Simulation summary

Within ωB97X-D3(BJ), gaseous Zr(OMe)4(PH3)⁺ (doublet, in loosely held pieces, cation of: tetramethoxo(phosphine)zirconium) is found to have a q_Hirshfeld(Zr) of 0.93 e and a Hirshfeld atomic spin population of zirconium of 0.00.